{"formula": "TaN", "sg": "P-6m2", "case": "migration of the He interstitial, in the slowest direction, within the (001) plane", "xc": "r2SCAN + harmonic transition-state theory", "remark": "not checked against measurements; most of the impurity would be trapped at vacancies, so a measured diffusivity would be lower", "log10 of the diffusivity in m²/s (100 °C)": -40.0, "log10 of the diffusivity in m²/s (400 °C)": -24.6, "log10 of the diffusivity in m²/s (800 °C)": -17.4, "activation energy of diffusion (Arrhenius slope at 400 °C) [eV]": 2.57, "log10 of the diffusion prefactor D0 in m²/s (400 °C)": -5.3}